formula; theory; remark; work of separation [J/m²]
orthorhombic ZrGe₂(010) grown on cubic GaN(110); r2SCAN+rVV10; this method failed a lab check: work of separation; 2.21
C2/m TaAs2(100) on Fm-3m Na2S(111); r2SCAN+rVV10; this method failed a lab check: work of separation; 0.64